Simulation summary

* diamond cubic silicon [Fd$\bar{3}$m], substitutional Ni (Ni$_{Si}$), charge -1, spin 1/2, about Cs symmetry: DD-PBE0 on HSE06 geometries (remark: not the lowest state that a search found; the ground state is unsure) net spin on all the Ni atoms 0.38 electrons, net spin on all the Si atoms 0.62 electrons